First-principles data

formula; system; theory; remark; result
rock-salt MgO with 1 Nb for Mg and 3 Li for Mg in 16 formula units; lowest arrangement found, stress-free, space group Fmm2, pseudocubic axes a ≤ b ≤ c, single domain at 0 K and fixed strain; r2SCAN+rVV10 with PBEsol's Born charges and ε∞; "not checked against measurements; r2SCAN+rVV10 misses the rise in permittivity seen in real (Be,Mg)O films"; "ΔD/(ε0 ΔE) along c between E = ±1 MV/cm 13.1; change in c-axis polarization from 0 to 1 MV/cm 1.07 μC cm⁻²; volumetric capacitive energy density at 1 MV cm⁻¹ along c 0.54 J/cm³"
BaZrO3 perovskite with 1 Zn on Zr sites and 1 oxygen vacancy per 8 f.u.; energetically preferred among the configurations studied, no residual stress, space group No. 8 (Cm), a ≤ b ≤ c (pseudocubic), monodomain at 0 K with strain held fixed; DFT-LDA; "not checked against measurements; the cell is polar, so this may be a frozen ferroelectric's response"; "ΔD/(ε0 ΔE) along c between E = ±1 MV/cm 43.3; ΔPc at 1 MV/cm (E ∥ c, stiffer sense) 3.72 μC cm⁻²; stored energy density at 1 MV/cm along c (stiffer field polarity) 1.84 J/cm³; electric polarisation induced by a 1 MV/cm field in the more polarisable sense of the c axis 3.77 μC cm⁻²; dielectric energy storage density at 1 MV/cm along the more polarizable of the +c and −c directions 1.87 J/cm³"
SrZrO3 (perovskite, 8 f.u. cell, 1 Ga in place of Zr, 1 F in place of O); stress-free P1 cell, most stable ordering found, pseudocubic frame with a ≤ b ≤ c, single-domain state at 0 K, strain held fixed; DFT (PBEsol); "not checked against measurements; the cell is polar, so this may be a frozen ferroelectric's response"; "ΔD/(ε0 ΔE) along c between E = ±1 MV/cm 38.0; ΔPc at 1 MV/cm (E ∥ c, stiffer sense) 3.26 μC cm⁻²; stored energy density at 1 MV/cm along c (stiffer field polarity) 1.62 J/cm³; electric polarisation induced by a 1 MV/cm field in the more polarisable sense of the c axis 3.30 μC cm⁻²; dielectric energy storage density at 1 MV/cm along the more polarizable of the +c and −c directions 1.65 J/cm³"
(Mg, W) co-doped anatase TiO2 (1 Mg_Ti + 1 W_Ti in 16 f.u.); lowest-energy arrangement from the search, unstressed, space group Pmm2 (No. 25), ideal-anatase axes a ≤ b, single-domain, T = 0 K, strain held fixed; r2SCAN+rVV10 with PBEsol's Born charges and ε∞; this method missed its lab check; "a-axis large-signal dielectric constant κ for a ±1 MV/cm field swing 62.2; change in a-axis polarization from 0 to 1 MV/cm 5.42 μC cm⁻²; energy-storage density W at E = 1 MV/cm (E ∥ a) 2.67 J/cm³"
BaTiO3 (perovskite, 8 f.u. cell, 2 Sr in place of Ba, 2 Zr in place of Ti); one SQS model, zero stress, Cm phase, pseudocubic setting a ≤ b ≤ c, monodomain state at 0 K, mechanically clamped; DFT (PBEsol); "the same calculation in r2SCAN+rVV10 missed its lab check; the cell is polar, so this may be a frozen ferroelectric's response"; "secant permittivity along b between ±1 MV/cm 64.3; P_ind along b (E = 1 MV/cm, stiffer sense) 4.79 μC cm⁻²; volumetric capacitive energy density at 1 MV cm⁻¹ along b, for the field sign giving the smaller induced polarization 2.30 J/cm³; electric-field-induced polarisation under 1 MV/cm in the more polarisable sense of the b axis 6.42 μC cm⁻²; energy storage density at 1 MV/cm along b, in the softer direction 3.50 J/cm³"
rocksalt MgO with 2 Sc_Mg and 2 Li_Mg per 16 f.u.; lowest-energy arrangement found, stress-free, space group C2/m, pseudocubic axes with a ≤ b ≤ c, single domain at 0 K, clamped strain; DFT (PBEsol); "not checked against measurements; r2SCAN+rVV10 misses the rise in permittivity seen in real (Be,Mg)O films"; "ΔD/(ε0 ΔE) along c between E = ±1 MV/cm 12.9; change in c-axis polarization from 0 to 1 MV/cm 1.06 μC cm⁻²; volumetric capacitive energy density at 1 MV cm⁻¹ along c 0.53 J/cm³"
SrZrO3 perovskite with 1 W on Zr sites and 1 strontium vacancy per 8 f.u.; stress-free P1 cell, most stable ordering found, pseudocubic frame with a ≤ b ≤ c, single-domain state at 0 K, strain held fixed; DFT-LDA; "not checked against measurements; the cell is polar, so this may be a frozen ferroelectric's response"; "a-axis large-signal dielectric constant κ for a ±1 MV/cm field swing 44.5; polarization change ΔP along a under 1 MV/cm applied in the dielectrically stiffer sense 3.66 μC cm⁻²; dielectric energy density under 1 MV/cm applied in the less polarizable sense along a 1.80 J/cm³; field-induced polarization along a at 1 MV/cm (softer sense) 4.04 μC cm⁻²; stored energy density at 1 MV/cm along a (softer field polarity) 2.07 J/cm³"
rutile TiO2 with 1 Ga for Ti and 1 Cl for O in 16 formula units; lowest arrangement found, stress-free, space group Cm, the ideal rutile cell's axes a ≤ b, single domain at 0 K and fixed strain; DFT (PBEsol); "the same calculation in r2SCAN+rVV10 missed its lab check; the rutile cell can't hold a distortion that may lower it; the cell is polar, so this may be a frozen ferroelectric's response; undoped rutile TiO2 comes out much too soft"; "ΔD/(ε0 ΔE) along c between E = ±1 MV/cm 227; ΔPc at 1 MV/cm (E ∥ c, stiffer sense) 18.12 μC cm⁻²; stored energy density at 1 MV/cm along c (stiffer field polarity) 8.50 J/cm³; electric polarisation induced by a 1 MV/cm field in the more polarisable sense of the c axis 21.82 μC cm⁻²; dielectric energy storage density at 1 MV/cm along the more polarizable of the +c and −c directions 10.39 J/cm³"
anatase TiO2 supercell of 16 formula units with 3 V and 1 Li substituting for Ti; space group P1, lowest-energy configuration sampled, fully relaxed at zero pressure, a ≤ b in the parent anatase frame, single domain, strain held fixed, 0 K; r2SCAN+rVV10 with PBEsol's Born charges and ε∞; "this method missed its lab check; the cell is polar, so this may be a frozen ferroelectric's response"; "secant permittivity along b between ±1 MV/cm 61.3; P_ind along b (E = 1 MV/cm, stiffer sense) 5.29 μC cm⁻²; volumetric capacitive energy density at 1 MV cm⁻¹ along b, for the field sign giving the smaller induced polarization 2.49 J/cm³; electric-field-induced polarisation under 1 MV/cm in the more polarisable sense of the b axis 5.38 μC cm⁻²; energy storage density at 1 MV/cm along b, in the softer direction 2.57 J/cm³"
RP Ba5Hf4O13; relaxed to zero stress, space group I4/mmm, axes of the undistorted Ruddlesden-Popper cell, a ≤ b, monodomain at 0 K, strain clamped; DFT (PBEsol); "not checked against measurements; its symmetry isn't settled"; "secant permittivity along b between ±1 MV/cm 42.6; induced polarization ΔP along b at E = 1 MV/cm 3.69 μC cm⁻²; dielectric energy density at an applied field of 1 MV/cm in the b direction 1.84 J/cm³"
perovskite SrTiO3/SrSnO3 (110) superlattice; (1/1) cation-plane superlattice, fully relaxed to zero stress, SG P21, pseudocubic setting a ≤ b, single-domain, 0 K, constant strain; DFT-LDA; "the same calculation in r2SCAN+rVV10 missed its lab check; omits the quantum motion that keeps real SrTiO3 non-polar"; "εr (E ⊥ layers, between ±1 MV/cm) 31.1; field-induced out-of-plane polarization at 1 MV/cm 2.67 μC cm⁻²; energy storage density (ESD) for a cross-plane field of 1 MV/cm 1.34 J/cm³"
BaTiO3 (perovskite, 8 f.u. cell, 4 La in place of Ba, 4 Al in place of Ti); single SQS, unstressed, space group Cc (No. 9), a ≤ b ≤ c (pseudocubic), single-domain, T = 0 K, strain held fixed; DFT (PBEsol); the same calculation in r2SCAN+rVV10 missed its lab check; "ΔD/(ε0 ΔE) along c between E = ±1 MV/cm 105; ΔPc at 1 MV/cm (E ∥ c, stiffer sense) 8.75 μC cm⁻²; stored energy density at 1 MV/cm along c (stiffer field polarity) 4.14 J/cm³; electric polarisation induced by a 1 MV/cm field in the more polarisable sense of the c axis 9.68 μC cm⁻²; dielectric energy storage density at 1 MV/cm along the more polarizable of the +c and −c directions 4.26 J/cm³"